Simulation summary

With r²SCAN on HSE06 geometries, we obtain for a defect pair of a S dopant on a C site and a N dopant on a C site in 4H-SiC (#186) (4H polytype, charge 0, spin 1/2, on the hexagonal site of C and the quasi-cubic site of C, about Cs symmetry, nucleus: Si with 4 C at 1.88 to 1.90 Å, 2.75 Å from the atom with the most spin) (remark: probably depends on the cell's size) a net spin on the atom (in its Voronoi cell) of 0.059 electrons. With PBEsol on HSE06 geometries, we obtain for a defect pair of a vacant O site and a W dopant on a Hf site in baddeleyite-type HfO2 (charge -1, spin 3/2, on the O site with 3 Hf at a mean 2.08 Å, about C1 symmetry, nucleus: Hf with 6 O at 2.04 to 2.25 Å, 2.95 Å from the atom with the most spin) a net spin on the atom (in its Voronoi cell) of 0.079 electrons. Calculations on La on Zr's site next to La on Zr's site in monoclinic ZrO2 (P21/c) (charge -1, spin 1/2, about C1 symmetry, nucleus: La with 7 O at 2.25 to 2.44 Å, part of the defect, 4.38 Å from the atom with the most spin) with r²SCAN on HSE06 geometries (remark: this charge is never the stable one) yield a net spin on the atom (in its Voronoi cell) of 0.002 electrons.